DFT results

With r2SCAN meta-GGA, we obtain for Sb2O3 (antimony trioxide) (P2_1/c) an average electron effective mass of 0.87 m_e.

Calculations on a sheet of CdCl2 (R-3m) (3 layers) with DFT-LDA yield an average electron effective mass of 0.36 m_e.

Calculations on Rb2Au2SeTe (Amm2) with SG4 yield an average electron effective mass of 0.49 m_e.

Calculations on Cs2K2ZnBiSb (R3m) with HSE06 hybrid DFT yield an average electron effective mass of 0.23 m_e.

With PBEsol+D3(BJ), we obtain for Cs2SrSn2Se4 (C2/m) an average electron effective mass of 0.32 m_e.

Calculations on BeZn3S4 (P-43m) with DFT (PBEsol) yield an average electron effective mass of 0.23 m_e.

Calculations on an isolated sheet of AgInP2Se6 (P-31c) (4 layers thick) with mBEEF yield an average electron effective mass of 0.22 m_e.

With DFT (PBEsol), we obtain for Cs2Tl3I4Br (C2/m) an average electron effective mass of 0.95 m_e.

With r2SCAN+D3(BJ), we obtain for NaCaClBr2 (Cmcm) (remark: doubtful) an average electron effective mass of 0.37 m_e.

With DFT (PBEsol), we obtain for AlInGa10P8As4 (Cm) an average electron effective mass of 0.09 m_e.

Calculations on MgCu2GeSe4 (I-42m) with r2SCAN+D3(BJ) yield an average electron effective mass of 0.10 m_e.

With DFT (PBEsol), we obtain for Hg2ZnS3 (Cmc2_1) (remark: doubtful: the gap is so narrow that the bands may be inverted) an average electron effective mass of 0.04 m_e.

Calculations on RbTeS2 (P1) with MGGAC yield an average electron effective mass of 0.90 m_e.

With rVV10, we obtain for Mg2MnI4Br2 (C2/m) (remark: doubtful) an average electron effective mass of 1.79 m_e.

Calculations on Al2MoO6 (P4_2/mnm) with r2SCAN-L yield an average electron effective mass of 1.04 m_e.

Calculations on an isolated sheet of CdAt2 (R-3m) (3 layers thick) with MGGAC yield an average electron effective mass of 0.40 m_e.

Calculations on Rb2PdSSe (Imm2) with r2SCAN meta-GGA yield an average electron effective mass of 0.73 m_e.

Calculations on Al3GaN3P (Pm) with mBJ yield an average electron effective mass of 0.28 m_e.

Calculations on ordered HgAl0.5Ga1.5Se2Te2 (C2) with GAM yield an average electron effective mass of 0.13 m_e.

With TASK, we obtain for ordered Mg0.2Zn0.8O (Immm) an average electron effective mass of 0.28 m_e.

Calculations on GeSnSiC3 (P1) with HSE06 hybrid DFT yield an average electron effective mass of 0.30 m_e.

Calculations on an isolated sheet of Y2CBr2 (R-3m) (number of layers: 1) with HSEsol+SOC yield an average electron effective mass of 0.36 m_e.

With BLYP, we obtain for PbCd3SSe3 (Pmm2) an average electron effective mass of 0.61 m_e.

Calculations on Ag2HfCl6 (P-31m) with r2SCAN+D3(BJ) (remark: doubtful) yield an average electron effective mass of 0.99 m_e.